Computed values

wurtzite AlN (space group P63mc), Cl on N's site, charge +1, spin 1/2, about Cs symmetry, nucleus: Al with 4 N at 1.90 to 1.93 Å and 1 Al at 2.59 Å, 2.59 Å from the atom with the most spin, mean of 2 alike by DD-PBE0 on HSE06 geometries → e²qQ/h of ²⁷Al 2.68 MHz, Voronoi atomic spin population ρ 0.109 electrons
α-Al₂O₃ (space group R3̄c), In substitutional on Al (In_{Al}), charge -1, spin 1/2, about C3 symmetry, nucleus: Al with 6 O at 1.85 to 1.99 Å, 4.84 Å from the atom with the most spin, mean of 3 alike by DD-PBE0 on HSE06 geometries (remark: this charge is never the stable one) → e²qQ/h of ²⁷Al 2.43 MHz, Voronoi atomic spin population ρ 0.002 electrons